crystal, symmetry, theory, remark, excess enthalpy over a mechanical mixture of I4/m PbSn4Te5 and I4/m PbCd4Te5 [meV atom⁻¹]
PbCd2Sn2Te5, #8, r2SCAN, doubtful: the cell and its end members may not have kept one structure, 3.520